DFT results

* Ga3AlAs4 in I-42m: DFT (r2SCAN) D_calc 4.88 g/cm^3, decomposition energy ΔEd (compound minus competing phases) 3 meV atom⁻¹, E_coh per atom 3.44 eV per atom
* LaYCrO6 in P-1: DFT (r2SCAN) enthalpy of formation -3.02 eV per atom